Computed values

rocksalt stannous selenide [No. 225]
functional: r2SCAN+rVV10
shear modulus μ: 33 GPa
E-modulus: 83 GPa
measured: SnSe (Pnma): Young's modulus 26.4 GPa (ultrasonic pulse echo); SnSe (α, Pnma): shear modulus 16 GPa

monoclinic MgAl4V3O4(BO3)4 [No. 6]
functional: r2SCAN+U
shear modulus μ: 81 GPa
E-modulus: 211 GPa